Simulation summary

cubic Hf-Rh-Ir-Al compound HfRhIrAl in F-43m / r2SCAN meta-GGA / density of states at the Fermi energy 0.65 per eV per atom
hexagonal calcium palladium oxide (CaPdO3) in P6322 / r²SCAN shifted to the HSE06 gap / ordinary-ray index of refraction at a wavelength of 589 nm 2.28 / refractive index along the c axis at 589 nm 2.61
monoclinic brownmillerite Ca2Co2O5 in P2/c / r²SCAN+U shifted to the HSE06 gap / theoretical absorption edge offset above Eg 0.16 eV / direct optical absorption onset E_onset at 10 μm⁻¹ 3.56 eV / α_dir(589 nm) 0.00 per μm / theoretical maximum power conversion efficiency of a 0.5 μm thick solar cell from direct absorption 11.8 %
monoclinic potassium sodium copper fluoride (KNa2CuF6) in P21/c / r2SCAN meta-GGA / Bader partial charge averaged over K sites 0.90 e / Bader partial charge averaged over Na sites 0.91 e / Bader partial charge averaged over Cu sites 1.75 e / Bader partial charge averaged over F sites -0.74 e
monoclinic tantalum molybdenum gallium carbide (Ta2Mo4Ga3C3) in C2/c / r2SCAN meta-GGA / atomic volume 13.6 Å^3/atom
CaFe2O4-type BaGd2O4 / HSE06 hybrid DFT / theoretical band gap 4.68 eV
monoclinic C2PSe3Y6 in C2/m / r2SCAN meta-GGA / n(Y 4d) per atom summed over filled states 1.9 / n(C 2p) per atom summed over filled states 3.4 / carbon 2p band centre (filled states only, Fermi level at zero) -1.95 eV / n(P 3p) per atom summed over filled states 4.0 / phosphorus 3p band centre (filled states only, Fermi level at zero) -3.11 eV / n(Se 4p) per atom summed over filled states 4.7
tetragonal Sr-Mg-Ga compound Sr2MgGa7 in P-4m2 / r2SCAN meta-GGA / elastic stiffness constant C11 89.6 GPa / elastic stiffness constant C12 39.4 GPa / elastic stiffness constant C13 29.2 GPa / elastic stiffness constant C33 116 GPa / elastic stiffness constant C44 38.7 GPa / elastic stiffness constant C66 36.6 GPa